{"formula": "atomic H adsorbed on Al-terminated θ-CuAl2(001) precovered with 2.2 acac per nm²", "case": "1.83 nm² cell, acac: acetylacetonate", "xc": "optB88-vdW//rev-vdW-DF2", "remark": "the same calculation in rev-vdW-DF2 missed its lab check on clean surfaces; the layer has a lower arrangement that the search missed; the clean surface's cell may differ in width", "adsorption energy penalty vs. the clean surface (positive = weaker binding) [eV]": -0.18}
{"formula": "intermediate in the aqueous oxidation of the Si-C bond of Si(OH)3-CH2SiH3 (a cluster model of SiC or SiCO) by HO2⁻", "case": "3 further explicit waters, etchant at 1 mol/L, multistep oxidation; at this point: adduct", "xc": "ωB97M-V/SMD//B3LYP-D4", "Wiberg bond order between the central Si and the leaving C": 0.72, "partial charge on the central Si from IAO population analysis [e]": 1.76, "IAO partial charge of the leaving carbon atom [e]": -1.11}
{"formula": "surface-hydroxylated m-HfO2(-111) (2.3 OH_t and 2.3 OH_br per nm²)", "case": "surface O atom (bonded to 2 Hf, and to Hf of the adsorbate; 0.6 Å below the adsorbate-free surface's top heavy atom) beside the adsorbed product of the step O-H* + O-HfCl3* → (O)2HfCl2* + HCl (earlier: HfCl4 binds at O-H and loses Cl as HCl), at a coverage of 0.76/nm²", "xc": "r2SCAN on r2SCAN+rVV10 geometries", "remark": "the product may have lower forms", "Bader atomic charge q(O) in the electronic ground state [e]": -1.27, "final-state partial charge on O from Bader analysis, including the charge of the core hole [e]": -0.77}
{"formula": "aqueous H2O2 oxidation, with HF participating, of the Ge–Si bond in a cluster mimicking SiGe (Ge(SiH3)(OH)2-SiH3)", "case": "3 extra explicit H2O, preassociated etchant at 1 mol/L, multistep oxidation", "xc": "r2SCAN-D4/SMD//B3LYP-D4", "remark": "this method missed its lab check; no saddle was found, so a constrained structure stands in for it", "TS4 Gibbs free energy w.r.t. reactants at infinite separation (Si–O bond making, 25 °C) [kJ/mol]": 30.8}
{"formula": "α-cristobalite SiO2(101) surface with 4.9 single silanol groups per nm²", "case": "Si atom (in Cl3H2HfO3Si; bonded to 3 O, and to O of the surface) of the adsorbed product of the step Si-O-H* + HfCl4 → Si-O-HfCl3* + HCl (earlier: SiCl4 binds at O-H and loses Cl as HCl, then H2O replaces the grafted group's Cl with OH, releasing HCl (three times)), at a coverage of 0.61/nm²", "xc": "r2SCAN ΔSCF on r2SCAN+rVV10 geometries", "remark": "its lab check passed, but had no case like this; the product may have lower forms", "Si 2p3/2 core ionization energy (relative to the vacuum level of the surface with no adsorbate, calibrated using one experimental peak) [eV]": 108.27, "XPS chemical shift of Si 2p3/2 from the substrate component [eV]": -0.38, "initial-state contribution to the Si 2p3/2 core-level shift relative to the substrate peak [eV]": -0.51, "final-state (screening) contribution to the Si 2p3/2 binding energy shift from the substrate line [eV]": 0.13}
{"formula": "wurtzite ZnO with Na on 4.17% of the cation sites and Sc on 4.17% of the cation sites", "case": "stress-free, one quasi-random Zn44Na2Sc2O48 cell", "xc": "r2SCAN+rVV10", "crystal volume per cation-sublattice site [Å³]": 23.79, "lattice parameter ratio c/a": 1.599, "ū (cell-averaged internal parameter)": 0.3821}
{"formula": "a-Ga-Zn-O (cation ratio Ga:Zn = 1:5)", "case": "O atom (neighbours Zn at 1.90 Å (which has 3 O), Zn at 1.92 Å (3 O), Zn at 1.97 Å (4 O), Zn at 2.08 Å (4 O); 2.61 Å from the defect) at an O vacancy (charge +2; the missing O was bonded to 1 Ga and 3 Zn; nearest metals Zn at 2.3 Å, Zn at 2.4 Å, Ga at 2.7 Å, Zn at 2.7 Å and Zn at 3.2 Å)", "xc": "HSE06 on r2SCAN geometries", "remark": "such values missed their lab check; a learned potential made the glass", "¹⁷O QCC (C_Q) [MHz]": 2.26, "electric-field-gradient (EFG) asymmetry η": 0.81}
{"formula": "gaseous TaCl2I", "case": "name: dichloroiodotantalum", "xc": "ωB97X-D3(BJ)", "remark": "a ground state's spin is unsure", "zero-point vibrational energy [eV]": 0.076}
{"formula": "reaction Rh(acac)3* + H* → Rh(acac)2* + Hacac* on Al/Rh-terminated RhAl(110)", "case": "Hacac: acetylacetone (enol), acac: acetylacetonate", "xc": "rev-vdW-DF2", "remark": "this method missed its lab check; a lower path, on which other bonds change too, may exist; only an estimate, as no saddle converged", "activation barrier from reactants adsorbed at infinite separation [eV]": 0.87}
{"formula": "the gas-phase dissociative ionization e⁻ + In(OMe) → In⁺ + OCH3 + 2 e⁻", "xc": "CCSD(T)//ωB97X-D3(BJ)", "remark": "not checked against measurements", "thermochemical threshold Eth(0 K) [eV]": 9.22}
{"formula": "BC(a) → B(a) + C(a) bond-breaking step on the Ir(211) slab", "xc": "r2SCAN+rVV10//rev-vdW-DF2", "remark": "not checked against measurements", "reaction energy at infinite separation of the adsorbed species [eV]": -0.48}
{"formula": "glassy In2O3", "case": "O atom (bonded to 4 In; 2.99 Å from the defect) at interstitial H (charge +1; as a hydroxyl; nearest metals In at 2.6 Å, In at 2.6 Å, In at 2.9 Å, In at 3.0 Å and In at 3.2 Å)", "xc": "DFT (r2SCAN)", "remark": "such values missed their lab check; a learned potential made the glass", "¹⁷O QCC (C_Q) [MHz]": 2.49, "electric-field-gradient (EFG) asymmetry η": 0.66}